{"compound": "marrite (AgPbAsS₃)", "system": "(001) surface, 10.9 Å film", "method": "HISS+SOC", "calculated lowest direct bandgap [eV]": 2.330}